DFT results

Task: estimate the r²SCAN result for Pd8Se in I4/mmm.
Answer: permittivity at 633 nm (ε1) -17 and permittivity at 633 nm (ε2) 19

Task: estimate the r2SCAN+rVV10 result for La5S6 in C2/m.
Answer: permittivity at 633 nm (ε1) 1.6 and permittivity at 633 nm (ε2) 1.4

Q: What does r2SCAN+rVV10 give for AgPd2Te6 in C2/m?
A: The permittivity at 633 nm (ε1) is -4.6 and the permittivity at 633 nm (ε2) is 16.

Task: estimate the r²SCAN result for SrPa4O10 in I4/mmm.
Answer: permittivity at 633 nm (ε1) 3.6 and permittivity at 633 nm (ε2) 0.47

Q: What does r²SCAN give for Zr3Pd2Al4 in C2/m?
A: The permittivity at 633 nm (ε1) is 1.4 and the permittivity at 633 nm (ε2) is 20.

Task: estimate the r²SCAN result for Ca2CuZn3 in Fmmm.
Answer: permittivity at 633 nm (ε1) -14 and permittivity at 633 nm (ε2) 6.2

Task: estimate the r²SCAN result for YRh2Ir3 in P6/mmm.
Answer: permittivity at 633 nm (ε1) -11 and permittivity at 633 nm (ε2) 22

Q: What does r²SCAN give for MgPd2In2 in P4/mbm?
A: The permittivity at 633 nm (ε1) is -6.3 and the permittivity at 633 nm (ε2) is 28.